Computed values

r²SCAN+rVV10 run on OH-terminated disordered RuO2 layer on Ru(0001) at 3.8 OH/nm², modelling native ruthenium oxide, tetrakis(dimethylamido)hafnium adsorbed on a full inhibitor layer of bis(dimethylamino)dimethylsilane (bound by SiMe2(NMe2)2 + H* → SiC4H12N* + C2H7N; 1.9 per nm²), less one molecule per cell,, A = 1.57 nm² per cell (remark: one patch of a glass that a learned potential made) finished: minimum N(molecule)–H(surface) distance = 1.55 Å, minimum Hf(molecule)–O(surface) distance = 2.13 Å, elevation of the precursor's Hf above the highest non-hydrogen atom of the undisturbed layer = 0.3 Å, Bader net charge of the adsorbate = 0.65 e
r²SCAN+rVV10 run on OH-terminated amorphous SiO2 (4.1 OH nm⁻²), bis(N,N'-diisopropylacetamidinato)cobalt adsorbed, A = 1.45 nm² per cell (remark: one patch of a glass that a learned potential made; the slab has a lower form) finished: minimum N(molecule)–H(surface) distance = 1.67 Å, maximum Co-N bond elongation upon adsorption = 3 %, Bader net charge of the adsorbate = 0.11 e
r²SCAN+rVV10 run on wurtzite-structure (B4) CoO(0001) with 5.7 bridging OH per nm², standing in for the native oxide of cobalt, tetrakis(dimethylamido)hafnium adsorbed on a full inhibitor layer of (dimethylamino)trimethylsilane (bound by SiMe3(NMe2) + H* → SiC3H9* + C2H7N; 2.8 per nm²), less one molecule per cell,, A = 1.40 nm² per cell finished: minimum N(molecule)–H(surface) distance = 2.09 Å, minimum Hf(molecule)–O(surface) distance = 2.19 Å, elevation of the precursor's Hf above the highest non-hydrogen atom of the undisturbed layer = 0.2 Å, Bader net charge of the adsorbate = -0.05 e
r²SCAN+rVV10 run on H-terminated Si0.5Ge0.5(100)-(2×1) (one H per dimer atom), (cyclopentadienyl)tris(dimethylamido)hafnium adsorbed, A = 1.22 nm² per cell (remark: one random arrangement of the alloy) finished: minimum N(molecule)–H(surface) distance = 2.48 Å
r²SCAN+rVV10 run on Si(100)-(2×1), with one NH2 and one H on each dimer, and every NH2 on the same side of the row, (cyclopentadienyl)tris(dimethylamido)hafnium adsorbed, 1.18 nm² cell finished: minimum N(molecule)–H(surface) distance = 2.24 Å